Calculated properties

Compound	Case	Method	Remark	Result
H-terminated Si(110) except at the reaction site	reaction SiH2CH3* → SiH* + CH4(g) (elimination from an adsorbed fragment; the group's CH3 leaves with one of its own H atoms) at two bonded surface atoms (Si-SiH2CH3 and Si-H), periodic surface cell, 1.25 nm²	transition-state theory on RPBE//r²SCAN+rVV10	not checked against measurements	log10 of the rate constant in s⁻¹ from the start of the path at 400 °C -5.7; log10 of the rate constant in s⁻¹ from the start of the path at 600 °C -1.3; log10 of the rate constant in s⁻¹ from the start of the path at 800 °C 1.6; log10 of the rate constant in s⁻¹ from the start of the path at 1000 °C 3.5
hydroxylated α-cristobalite SiO2(101) with 4.9 single silanols per nm²	reaction O-Ru(C5H5)* + H2 → O-RuH* + CpH (co-reactant's ligand exchange; following O-H* + RuCp2 → O-Ru(C5H5)* + CpH; the grafted Ru is bonded to one O and one OH of the surface), periodic surface cell, 1.63 nm²	transition-state theory on rev-vdW-DF2//r²SCAN+rVV10	r2SCAN+rVV10 missed its lab check on barriers; a spin crossing wasn't calculated; the products lie above the transition state	common logarithm of the rate constant in s⁻¹ for the adsorbed reactant to cross the barrier at 300 °C -0.3; common logarithm of the rate constant in s⁻¹ for the adsorbed reactant to cross the barrier at 400 °C 1.6